Simulation summary

1. orthorhombic AuAg₂In₂ (Fmm2, no. 42): HSE06 theoretical bandgap energy 0.00 eV
2. tetragonal Zr₂Si (I4/mcm, no. 140), rhodium substitutional on zirconium (RhZr), 1 in 16: optB88-vdW (remark: doubtful: it includes the strain energy of another functional's geometry) energy of substitution 0.71 eV
3. monoclinic In₃Ga₂PAs₄ (Cm, no. 8): r²SCAN+rVV10 harmonic average of the effective mass of holes over crystal directions 0.081 m_0
4. tetragonal MgAg₅Zn (P4/mmm, no. 123), neutral missing silver atom (VAg) (12-fold site), 28-atom cell: r2SCAN electronic density of states near the Fermi level (within about 0.4 eV) 0.307 states/eV per atom
5. Rb2MgMnF6 (P4/mmm): PBEsol (remark: not the ground state) compression modulus 72 GPa
6. PdAuIn2 (Fm-3m), (110) surface, 9.4 Å film: TM (remark: doubtful) electronic density of states near the Fermi level (within about 0.2 eV) 0.398 states/eV per atom
7. La3Ir7Rh2 (R-3m): MACE-MPA-0 (machine-learned potential) E_f -0.57 eV atom⁻¹
8. Cr2B (Fddd), (010) surface, 5.5 Å film: HSE06 electronic density of states near the Fermi level (within about 0.2 eV) 0.383 states/eV per atom
9. orthorhombic BaV₂O₆ (C222, no. 21): vdW-DF2 E_f -3.01 eV atom⁻¹; vs experimental value: formation enthalpy -2282 kJ/mol (298 K)
10. monoclinic TiIrAu (C2/m, no. 12): PBEsol (remark: without LO-TO splitting) ω_max(Γ) 296 1/cm
11. ScMoB2 (Amm2), (010) surface, 6.5 Å film: HSE06 work function Φ 3.58 eV
12. ZnB₂C₈N₈, sheet: HSE06 length of lattice vector a 7.448 Å, thickness d from the bottommost to the topmost atom 9.961 Å
13. CdSbO2F (P21/m), sheet, 2 layers: PBEsol+D3(BJ) valence band maximum below the vacuum level 6.20 eV
14. K5H4F (Immm), (100) surface, 5.9 Å film: r2SCAN valence band maximum below the vacuum level 3.63 eV
15. tetragonal Fe₄NiAl₅ (P4/mmm, no. 123), silver substitutional on nickel (AgNi), 1 in 4: r2SCAN (remark: doubtful) energy of substitution -0.12 eV
16. orthorhombic Ba₅RhAu₂ (Pbam, no. 55): HISS electronic density of states near the Fermi level (within about 0.4 eV) 0.576 states/eV per atom
17. high-temperature Ru₂Ge₃, zinc substitutional on germanium (ZnGe) (5-fold site), 1 in 24: r2SCAN length of lattice vector a 5.744 Å, lattice parameter c 9.242 Å, average distance from the dopant site to its 2 nearest neighbors 2.479 Å, change in average atomic volume -0.097 %
18. orthorhombic Ag₂ZnF₅ (Cmcm, no. 63), (001) surface, 5.3 Å film: r²SCAN+D3(BJ) electronic density of states near the Fermi level (within about 0.2 eV) 0.613 states/eV per atom
19. IrAlO4 (I41md), neutral N interstitial, 48-atom cell, from the pure elements: r2SCAN formation energy 5.02 eV
20. NbS (P3m1), Cd substituting for Nb, 1 in 18: r2SCAN energy of substitution 2.35 eV
21. ScRh6Ga5 (Cmmm), (010) surface, 19.2 Å film: r2SCAN electronic density of states near the Fermi level (within about 0.2 eV) 0.322 states/eV per atom
22. cubic Ba₂YHfO₆ (Fm3̄m, no. 225), neutral yttrium-on-barium antisite (YBa), 40-atom cell: r²SCAN+rVV10 electronic density of states near the Fermi level (within about 0.4 eV) 0.703 states/eV per atom
23. monoclinic AgInSn₃ (C2/m, no. 12): PBEsol volume 25.5 Å³/atom
24. orthorhombic BeZnS₂ (Pmn2₁, no. 31), (010) surface, 14.5 Å film: HSE12s valence band maximum below the vacuum level 6.71 eV